[optB88-vdW//rev-vdW-DF2] SiH3SiH2 on the Si-terminated (111) surface of CoSi2 precovered with 9.0 Cl/nm², 1.12 nm² cell (remark: the same calculation in rev-vdW-DF2 missed its lab check on clean surfaces; the layer rearranges into a higher form than its reference, and a lower one may exist; an adsorbed state may be short-lived; may include a further rebuilding of the surface): ΔE_form (ref. SiH4(g) and H2(g)) = 0.84 eV
[optB88-vdW//rev-vdW-DF2] reaction Zr(N(CH3)2)3Cp(g) + Si2H6(g) → ZrSi2(s) + 3 CH3NCH2(g) + 5/2 C2H4(g) + 2 H2(g) (remark: this method missed its lab check, putting depositions too far uphill): electronic reaction energy ΔE_r = 3.86 eV, reaction free energy ΔG(T = 200 °C, p_i = 1 bar for each gas) = -0.13 eV, reaction free energy ΔG(T = 300 °C, p_i = 1 bar for each gas) = -0.90 eV, reaction free energy ΔG(T = 400 °C, p_i = 1 bar for each gas) = -1.66 eV
[DFT (PBEsol)] hydroxylated α-quartz SiO2(0001) with 9.7 geminal Si–OH per nm², band of the antisymmetric C-H stretch of CH3 bonded to Si (6 modes per cell) at the reacting site after the step O-H* + SiMe3(NMe2) → O-SiMe3* + HNMe2, 1.4 nm² cell (remark: the product may have lower forms): bond length averaged over the stretching bonds = 1.103 angstrom
[r2SCAN-D4//ωB97X-D3(BJ)] reactant complex of the gas-phase oxidative addition Ru(dmbd)(CO)2 + H2S → RuH(dmbd)(SH)(CO)2, singlet; dmbd: 2,3-dimethylbutadiene (remark: not checked against measurements): 298 K enthalpy referenced to the isolated reactants = -91.3 kJ mol⁻¹
[HSE06 ΔSCF on r2SCAN geometries] amorphous In-Zn oxide (In:Zn = 1:1), O atom (neighbours Zn at 1.94 Å (which has 4 O), Zn at 1.98 Å (5 O), In at 2.11 Å (5 O), In at 2.21 Å (6 O)), defect-free, quenched sample 6 (remark: not checked against measurements; a learned potential made the glass): core-electron binding energy shift ΔCEBE of O 1s from the O mean in the defect-free film = 0.24 eV
[r2SCAN on HSE06 geometries] HfO2 (space group Pca21), Si on Hf's site next to Y on Hf's site, charge 0, spin 1/2, about C1 symmetry, nucleus: O with 3 Hf at 2.08 to 2.22 Å and 1 O at 2.19 Å, 2.19 Å from the atom with the most spin (remark: a lower, rearranged state exists; the electron may be partly the host's own): eQV_zz/h at the ¹⁷O nucleus = -4.22 MHz, spin density integrated over the atom's Voronoi cell = 0.348 electrons
[DFT (r2SCAN)] interstitial H near the a-Y2O3/a-SiO2 interface, 3.8 Å into the amorphous Y2O3 from interface 1, bonded to 1 O at charge +2, bonded to 3 Y at charge -1, Fermi level at the VBM of amorphous Y2O3, against H2 molecules (remark: one site in one model; its depth differs with its charge; not checked against measurements): formation energy (q = -1) = 2.21 eV
[HSE06 ΔSCF on r2SCAN+rVV10 geometries] β-Si3N4 (0001) with surface densities of 6.0 nm⁻² for OH and 6.0 nm⁻² for NH, surface O atom (bonded to Si, and to Ti of the adsorbate; accepting an H bond from N; 0.1 Å above the adsorbate-free surface's top heavy atom) beside reacted Ti(NMe2)4 (turned into C8H25N4Ti (with H from the slab, on O)), coverage 0.67 per nm² (remark: its lab check passed, but had no case like this; the surface is metastable, as it has a lower form; other products may be lower): O 1s binding energy (referenced to the vacuum level of the adsorbate-free surface, calibrated to one measured line) = 535.53 eV
[HSE06 ΔSCF on r2SCAN+rVV10 geometries] a-Ta2O5 (4.7 OH/nm²), surface O atom (bonded to 2 Ta, and to Zr of the adsorbate; 2.6 Å below the adsorbate-free surface's top heavy atom) beside the adsorbed product of the step O-Zr(NMe2)3* + H2O → O-Zr(NMe2)2(OH)* + HNMe2 (earlier: Zr(NMe2)4 binds at O-H and loses NMe2 as HNMe2), coverage 0.79 per nm² (remark: its lab check passed, but had no case like this; one small patch, and a learned potential made the glass; the surface is metastable, as it has a lower form; one NMe2 had taken a further hydrogen beforehand, which the equation doesn't show; the product may have lower forms): O 1s binding energy (referenced to the vacuum level of the adsorbate-free surface, calibrated to one measured line) = 535.68 eV, O 1s binding energy shift relative to the substrate peak = 0.36 eV
[r2SCAN on HSE06 geometries] 4H-silicon carbide (space group #186), carbon-on-silicon antisite complexed with scandium substituting for silicon, 4H polytype, charge 0, spin 1/2, on the hexagonal site of Si and the quasi-cubic site of Si, about Cs symmetry, nucleus: Si with 4 C at 1.87 to 1.89 Å, 1.87 Å from the atom with the most spin (remark: the isotropic part lacks core polarization): ²⁹Si isotropic hyperfine coupling constant = 29.7 MHz, anisotropic HF interaction constant b for ²⁹Si (defined by A∥ = a + 2b) = 0.58 MHz
[one-shot HSE06 on r2SCAN+rVV10 orbitals and geometries] vacuum-separated ZrO2 (-111) slab containing 6 cation layers and constructed from the monoclinic structure (space group P21/c), with 2 H2O taken up on each face, doped with 1 Al for Zr and 1 interstitial H per 44 Å² cell, dopants in the second cation layer (remark: not checked against measurements): dopant solution energy (sources: corundum and H2O, sink: monoclinic ZrO2) = 1.136 eV per Al
[HISS] BN (space group F-43m), B on N's site, net spin 1 μB at charge -1 and 0 μB at charge -2: configuration-coordinate difference ΔQ between the q = -1 and q = -2 equilibrium geometries = 0.60 amu^½ Å, ΔR_max between charge states -1 and -2 = 0.09 angstrom
[RPBE//rev-vdW-DF2] the reaction CH4* → CH3* + H* on Si-terminated NbSi2(10-12) precovered with 7.8 CH3 per nm², 1.53 nm² cell (remark: not checked against measurements; the surface itself rearranges; the layer rearranges into a higher form than its reference, and a lower one may exist; may include a further rebuilding of the surface): ΔE of reaction with adsorbates at infinite separation = 0.73 eV
[RPBE//rev-vdW-DF2] CH3CCH adsorbed on Al/Cu-terminated η2-CuAl(001) (axes b < c < a) (remark: the same calculation in rev-vdW-DF2 missed its lab check): adsorption energy ΔE_ads (exothermic negative) = -1.35 eV, ΔE_form (ref. CH4(g) and H2(g)) = 3.62 eV
[r2SCAN on HSE06 geometries] α-gallium nitride, manganese substituting for gallium complexed with a beryllium interstitial, charge +2, spin 2, about Cs symmetry, nucleus: N with 1 Mn at 1.93 Å and 3 Ga at 1.97 to 1.98 Å, 1.93 Å from the atom with the most spin (remark: in a test radical the isotropic part was over 25% off the all-electron value): isotropic ¹⁴N hfcc = -2.23 MHz, axial part b of the ¹⁴N hyperfine interaction (A∥ = a_iso + 2b) = -1.54 MHz
[PBEsol ΔSCF on r2SCAN geometries] TaN(001)/a-HfO2/TaN(001) stack with 4.8 extra O atoms per nm², Hf atom (bonded to 6 O at 1.98 to 2.28 Å; bonded to the added O; 3.0 Å into the amorphous HfO2 from the electrode's outer plane) at interstitial O (1.9 Å into the amorphous HfO2 from the electrode's outer plane) in a stack (remark: atoms' shifts narrowly missed their lab check; one small model of the interface; the stack has a lower, rebuilt form; includes a wider rearrangement of the stack; without the defect, a final state screened by an electron from the metal, up to 1 eV under the poorly screened one; a final state screened by an electron from the metal, up to 1 eV under the poorly screened one; the frozen core made Hf's shifts 21% too large in test molecules): Hf 4f chemical shift relative to the same atom in the absence of the defect = -0.09 eV, Hf 4f chemical shift due to initial-state effects, relative to the same atom in the defect-free system = -0.13 eV, final-state relaxation contribution to the Hf 4f BE shift vs. the same atom with no defect = 0.04 eV
[RPBE at r2SCAN's lattice] rutile SnO2 (space group P42/mnm), Ga on Sn's site next to N on O's site, charge +4, C1 symmetry, local vibrational mode: the 3rd highest of 4 found about its light atoms (remark: its lab check passed, but had no case like this; may lie within the host's longitudinal optical band): harmonic vibrational wavenumber = 799 cm^-1
[DFT (PBEsol)] single W adatom on Cu(111) with 0.25 ML Cr substituted into the top layer (remark: functionals disagree on its spin; the added element's arrangement is assumed): minimum adatom–Cr distance in the ground-state adsorption geometry = 1.95 angstrom, adatom z coordinate at its ground-state site, with the clean surface's topmost atom at z = 0 = 1.46 angstrom, Bader charge at the most stable site = 0.19 e, magnitude of the adatom's Hirshfeld magnetic moment (spin only) at the lowest-energy site = 0.25 μB
[DFT (r2SCAN)] magnesium oxide (space group #225), vacancy-assisted diffusion of substitutional fluorine on oxygen sites, path: the lowest for long-range travel, charge +3 (remark: the pair may not be bound; not checked against measurements): migration barrier at a hydrostatic volumetric strain of -1.5% = 1.708 eV, migration barrier at a hydrostatic volumetric strain of +1.5% = 1.524 eV, migration energy at -2% biaxial strain in the (001) plane for the most favorable orientation = 1.792 eV, migration energy at +2% biaxial strain in the (001) plane for the most favorable orientation = 1.474 eV, E_m under [110] uniaxial stress at -1% strain (most favourable orientation) = 1.578 eV, E_m under [110] uniaxial stress at +1% strain (most favourable orientation) = 1.514 eV
[r2SCAN-D4//ωB97X-D3(BJ)] the gas-phase dissociative electron attachment e⁻ + Y(NH2)(NMe2)2 → Y(NMe2)2⁻ + NH2 (remark: not checked against measurements): thermochemical reaction threshold ΔE(0 K) = 3.35 eV
[DFT (r2SCAN)] substitutional Co on the Ni site at the Σ7(321)[-111] symmetric tilt grain boundary in CsCl-type NiAl, 1.09 solute atoms per nm² (remark: the functionals differ on the solute's moment): m_Co, magnetic moment of the Co solute = 0.99 μB
[hybrid DFT (HSE06)] near-interface H interstitial in the o-HfO2(100)/a-Al2O3 stack, 6.3 Å into the orthorhombic HfO2 from interface 2, bonded to 1 O at charge +1, bonded to 2 Hf at charge -1 (remark: one site in one model; a metastable level; the H stays a proton, with its electrons on the stack's own atoms; its depth differs with its charge; this method missed its lab check; includes rebonding): vertical 0→+1 CTL above the VBM of o-HfO2 = 3.86 eV, Franck-Condon relaxation energy in charge state +1 after the vertical transition from 0 = 1.84 eV, configuration-coordinate difference ΔQ between the +1 and 0 charge states = 7.2 amu^½ Å
[transition-state theory on r2SCAN+rVV10] ZrSiO4 in the amorphous state, one H2O molecule, at one cell's bottleneck, in a ring of 4 Zr, 3 Si and 7 O atoms, centred 1.6 Å from the nearest atom of the undisturbed glass, closest contact H to O 1.71 Å (remark: not checked against measurements; a learned potential made the glass; may hold only below about 10^-7 Pa; for the intact gas, which may also react with the glass; uncertain by an order of magnitude or more; a real film may be far more permeable): base-10 logarithm of the gas permeability of that cell in mol/(m·s·Pa) at 25 °C in the dilute limit = -25.3
[LAK on r2SCAN geometries] amorphous InGaZnO_x (In/Ga/Zn molar ratio 1/3/6), Ga atom (bonded to 4 O; 3.91 Å from the defect) at interstitial H (charge +1; as a hydroxyl; nearest metals Ga at 2.4 Å, Zn at 2.6 Å, Zn at 2.6 Å, Ga at 2.8 Å and Zn at 3.1 Å) (remark: such values missed their lab check; a learned potential made the glass): ⁷¹Ga quadrupolar coupling constant C_Q = -13.2 MHz
[G0W0@ωB97X-D3(BJ)//ωB97X-D3(BJ)] gaseous GaH2(SMe), name: dihydrido(methanethiolato)gallium: vertical ionization energy from occupied level 1 (counted from the HOMO, degenerate levels as one) = 9.4 eV
[DFT (r2SCAN)] amorphous indium-zinc oxide (1:2 In:Zn), In atom (bonded to 6 O; 2.62 Å from the defect) at an O vacancy holding two H (charge +2; as one H on metal and a hydroxyl; the missing O was bonded to 1 In and 3 Zn; nearest metals Zn at 1.7 Å, In at 1.9 Å, Zn at 2.2 Å, Zn at 2.7 Å and In at 3.3 Å) (remark: not checked against measurements; a learned potential made the glass; without the cell's charged background, about 0.2 eV higher per unit of positive charge; with the core hole its sign may differ): ΔE_B(In 1s, initial state) with respect to the pristine-film In average = -0.09 eV, initial-state In 1s core-level binding energy shift relative to the same atom in the defect-free structure = 0.29 eV
[HISS] IGZO (space group #10), tungsten substituting for indium complexed with the gallium vacancy, with its cations ordered, on the In site with 6 O neighbours at a mean 2.19 Å, net spin 2 μB at charge +2 and 1 μB at charge +1 (remark: such values missed their lab check): emission FWHM at 0 K for electron capture in charge state +2 = 0.51 eV
[DFT (r2SCAN)] N dangling bond (backed by three Si) with added F near the interface of Si3N4 on Si(111), 5.1 Å into the amorphous Si3N4 from interface 1 (remark: one site in one model; the site was built around H, so may be tight; a lower structure may be missing; not checked against measurements): E_bind(F) referenced to F interstitial 5.2 Å deep in a-Si3N4, E_F = E_V of Si, positive for binding = -2.43 eV, fluorine binding energy relative to the interstitial 5.2 Å inside amorphous Si3N4, with the Fermi level at the middle of the Si band gap (positive if bound) = -3.19 eV, F dissociation energy to an interstitial site 5.2 Å into a-Si3N4, E_F at the Si CBM (positive if bound) = -3.95 eV
[RPBE//rev-vdW-DF2] the reaction Sc(acac)3* → Sc(CH3C(O)CHC(CH2)O)(acac)2* + H* on Al/Sc-terminated Al3Sc(111) precovered with 10.3 Sc per nm², 2.03 nm² cell, acac: acetylacetonate (remark: the surface itself rearranges): transition-state energy referenced to the vapour-phase reactant = -5.74 eV
[LC-ωPBE-D3(BJ)/SMD//B3LYP-D4] H3PO4 attack on an InCl2(H2O)-NHIn(OH)2(H2O) cluster representing InN with In–N bond rupture in aqueous medium, 3 further explicit waters, etchant at 1 mol/L, a path on which the metal first binds the new group (remark: this method missed its lab check; includes the metal's uptake of water; the metal may hold too few waters; forms with a further bridge, which can be much lower, were left out): ΔG of the product complex vs. separated reactants (25 °C) = -89.0 kJ mol⁻¹
[ωB97X-D3(BJ)] gas-phase protolysis MoH(NH2)Cp2 + NH3 → Mo(NH2)2Cp2 + H2: reaction entropy ΔS_r (298 K, 1 bar) = -41.9 J/(mol K), zero-point energy difference (products minus reactants) = -14.9 kJ mol⁻¹
[r2SCAN-D4//ωB97X-D3(BJ)] reactant complex of the gas-phase abstraction by NH2 from Sc(N(CH3)2)3, giving Sc(CH3NCH2)(N(CH3)2)2 and NH3, doublet (remark: not checked against measurements): 298 K enthalpy referenced to the isolated reactants = -205.9 kJ mol⁻¹